Within rev-vdW-DF2, Zr₃S₂Se₄ (P-3m1, no. 164) is found to have a ΔEf of -1.5 eV atom⁻¹.